According to r²SCAN+rVV10, sodium silver strontium bromide (Na$_{2}$AgSrBr$_{5}$) (Cmc2$_{1}$, #36) has a nearest neighbours (Ag–Br) of 2.66 Å, a nearest neighbours (Na–Br) of 2.90 Å and a nearest neighbours (Sr–Br) of 3.00 Å.
At the r²SCAN level, V$_{3}$CrMn$_{4}$ intermetallic (P4/mmm, #123) shows a nearest neighbours (V–Mn) of 2.58 Å and a nearest neighbours (Cr–Mn) of 2.63 Å.
According to r²SCAN+rVV10, francium zirconium iodide (Fr$_{2}$ZrI$_{6}$) (Fm$\bar{3}$m, #225) has a nearest neighbours (Zr–I) of 2.87 Å and a nearest neighbours (Fr–I) of 4.13 Å.
At the r²SCAN+rVV10 level, indium rhodium iodide (InRhI$_{6}$) (C2, #5) shows a nearest neighbours (Rh–I) of 2.68 Å and a nearest neighbours (In–I) of 2.90 Å.
At the r²SCAN+rVV10 level, triclinic Ag₅AuTe₆ (P1̄, triclinic) shows a nearest neighbours (Au–Te) of 2.67 Å and a nearest neighbours (Ag–Te) of 2.71 Å.
According to r²SCAN, LaNi$_{4}$Al$_{8}$ intermetallic (I4/mmm, #139) has a nearest neighbours (Ni–Al) of 2.52 Å and a nearest neighbours (La–Al) of 3.01 Å.
At the r²SCAN level, CaPtAl$_{4}$ intermetallic (Cmcm, #63) shows a nearest neighbours (Pt–Al) of 2.44 Å, a nearest neighbours (Al–Al) of 2.69 Å and a nearest neighbours (Ca–Al) of 3.02 Å.
According to r²SCAN+rVV10, barium calcium selenide (BaCaSe$_{2}$) (R$\bar{3}$m, #166) has a nearest neighbours (Ca–Se) of 3.02 Å and a nearest neighbours (Ba–Se) of 3.25 Å.
At the r²SCAN+rVV10 level, TlH$_{8}$Te$_{2}$ (C2/m, #12) shows a nearest neighbours (H–H) of 0.75 Å, a nearest neighbours (Te–Te) of 2.87 Å and a nearest neighbours (Tl–H) of 3.03 Å.
At the r²SCAN level, barium nickel iridium germanide (BaNiIrGe$_{2}$) (I$\bar{4}$m2, #119) shows a nearest neighbours (Ir–Ge) of 2.40 Å, a nearest neighbours (Ni–Ge) of 2.40 Å and a nearest neighbours (Ba–Ge) of 3.43 Å.
At the r²SCAN+rVV10 level, Tl$_{4}$OSe (P2$_{1}$/m, #11) shows a nearest neighbours (Tl–O) of 2.28 Å and a nearest neighbours (Tl–Se) of 2.94 Å.
According to r²SCAN+rVV10, C12H16CdK2N12O16 (C2/m) has a nearest neighbours (O–H) of 0.98 Å, a nearest neighbours (N–H) of 1.03 Å, a nearest neighbours (C–O) of 1.22 Å, a nearest neighbours (C–N) of 1.35 Å, a nearest neighbours (Cd–N) of 2.30 Å and a nearest neighbours (K–O) of 2.78 Å.
According to r²SCAN, HfAu$_{5}$ intermetallic (C2/m, #12) has a nearest neighbours (Au–Au) of 2.84 Å and a nearest neighbours (Hf–Au) of 2.88 Å.
According to r²SCAN, Sc$_{5}$Sb$_{4}$Se (Immm, #71) has a nearest neighbours (Sc–Se) of 2.84 Å and a nearest neighbours (Sc–Sb) of 2.89 Å.
At the r²SCAN level, Co$_{2}$Ni$_{3}$Ir intermetallic (Cmmm, #65) shows a nearest neighbours (Co–Co) of 2.44 Å, a nearest neighbours (Ni–Ni) of 2.45 Å and a nearest neighbours (Co–Ir) of 2.52 Å.
At the r²SCAN level, nickel palladium germanide (Ni$_{15}$PdGe$_{4}$) (P4/mmm, #123) shows a nearest neighbours (Ni–Ge) of 2.47 Å, a nearest neighbours (Ni–Ni) of 2.49 Å and a nearest neighbours (Ni–Pd) of 2.51 Å.
According to r²SCAN, potassium lead oxide (K$_{4}$PbO$_{4}$) (P$\bar{1}$, #2) has a nearest neighbours (Pb–O) of 2.07 Å and a nearest neighbours (K–O) of 2.61 Å.
At the r²SCAN level, Sc$_{2}$Co$_{3}$ intermetallic (Immm, #71) shows a nearest neighbours (Co–Co) of 2.28 Å and a nearest neighbours (Sc–Co) of 2.73 Å.
At the r²SCAN level, MgFe3Ru3P4 (P-6m2) shows a nearest neighbours (Fe–P) of 2.27 Å, a nearest neighbours (Ru–P) of 2.38 Å and a nearest neighbours (Mg–P) of 2.77 Å.
According to r²SCAN, AgSb$_{2}$O$_{6}$ (C2/m, #12) has a nearest neighbours (Sb–O) of 1.98 Å and a nearest neighbours (Ag–O) of 2.14 Å.
At the r²SCAN level, lanthanum silicide (La$_{3}$Si) (Pnma, #62) shows a nearest neighbours (La–Si) of 3.14 Å.
At the r²SCAN level, NaAu$_{2}$Ga$_{4}$ intermetallic (Pnma, #62) shows a nearest neighbours (Ga–Ga) of 2.50 Å, a nearest neighbours (Au–Ga) of 2.62 Å and a nearest neighbours (Na–Au) of 3.16 Å.
According to r²SCAN+rVV10, cesium neptunium plutonium selenide (Cs$_{2}$NpPuSe$_{4}$) (P2/m, #10) has a nearest neighbours (Np–Se) of 2.95 Å, a nearest neighbours (Pu–Se) of 2.95 Å and a nearest neighbours (Cs–Se) of 3.59 Å.
At the r²SCAN+rVV10 level, C7H10N2O (Pca21) shows a nearest neighbours (H–O) of 0.99 Å, a nearest neighbours (H–N) of 1.02 Å, a nearest neighbours (C–H) of 1.08 Å and a nearest neighbours (C–N) of 1.34 Å.
According to r²SCAN+rVV10, K2Tl3InCl6 (C2/m) has a nearest neighbours (K–Cl) of 3.08 Å, a nearest neighbours (In–Cl) of 3.15 Å and a nearest neighbours (Tl–Cl) of 3.15 Å.
At the r²SCAN+rVV10 level, potassium molybdenum arsenide (K$_{2}$Mo$_{3}$As$_{3}$) (P$\bar{6}$m2, #187) shows a nearest neighbours (Mo–As) of 2.63 Å and a nearest neighbours (K–As) of 3.26 Å.
At the r²SCAN level, Ag$_{2}$Zn intermetallic (P$\bar{6}$2m, #189) shows a nearest neighbours (Ag–Zn) of 2.65 Å.
At the r²SCAN level, yttrium platinum aluminum silicide (Y$_{2}$Pt$_{4}$Al$_{3}$Si) (P$\bar{4}$m2, #115) shows a nearest neighbours (Pt–Al) of 2.45 Å, a nearest neighbours (Pt–Si) of 2.48 Å and a nearest neighbours (Y–Pt) of 3.15 Å.
At the r²SCAN level, BaCa$_{2}$Au$_{9}$ intermetallic (R$\bar{3}$m, #166) shows a nearest neighbours (Au–Au) of 2.78 Å, a nearest neighbours (Ca–Au) of 3.27 Å and a nearest neighbours (Ba–Au) of 3.29 Å.
According to r²SCAN, YbZn$_{11}$ intermetallic (I4$_{1}$/amd, #141) has a nearest neighbours (Zn–Zn) of 2.54 Å and a nearest neighbours (Yb–Zn) of 3.22 Å.
At the r²SCAN level, Y$_{2}$Fe$_{3}$Ir intermetallic (P6$_{3}$/mmc, #194) shows a nearest neighbours (Fe–Fe) of 2.59 Å, a nearest neighbours (Fe–Ir) of 2.66 Å and a nearest neighbours (Y–Ir) of 3.05 Å.
According to r²SCAN+rVV10, potassium praseodymium neodymium selenide (K$_{2}$PrNdSe$_{4}$) (P2/m, #10) has a nearest neighbours (Nd–Se) of 2.97 Å, a nearest neighbours (Pr–Se) of 2.99 Å and a nearest neighbours (K–Se) of 3.29 Å.